Simulation summary

Formula, Symmetry, Case, Theory, Remark, E_form [eV/atom]
Ga4Al3As6P, I-4m2, -, DFT-PBEsol, -, -0.38
WTa₅Cr₂N₈, C2/m, in the ferromagnetic phase, DFT-r2SCAN, doubtful, -0.85
cubic CsPbF₃, Pm-3m, -, DFT-r2SCAN, -, -2.72
ZrTaN2, P-6m2, -, SevenNet-0 (machine-learned potential), -, -1.24